When triclinic Al₂CdSeS₃ (P1) is calculated with r2SCAN, the avg. on-site spring constant k of Cd is 92 N/m, the avg. on-site spring constant k of Al is 200 N/m, the avg. on-site spring constant k of Se is 141 N/m and the avg. on-site spring constant k of S is 151 N/m.

When rhombohedral TiSiTe₃ (R3̄) is calculated with r2SCAN+rVV10 (remark: without LO-TO splitting), the highest-frequency Γ mode without LO–TO splitting is 512 cm-1.

We ran r2SCAN on rhombohedral InScY₂S₆ (R3) (remark: signs depend on the cell's orientation) and found that its piezoelectric coefficient d11 is -2.1 pC/N, its piezoelectric coefficient d14 is 1.8 pC/N, its piezoelectric coefficient d15 is 8.1 pC/N, its piezoelectric coefficient d22 is 1.3 pC/N, its piezoelectric coefficient d31 is 0.4 pC/N and its piezoelectric coefficient d33 is 4.9 pC/N.

We ran r2SCAN on K5Na(S2O6)2Cl2 (P4/mnc) (remark: has imaginary modes) and found that its frequency of the most unstable phonon mode is -49 cm-1 and its maximum phonon frequency is 1275 cm-1.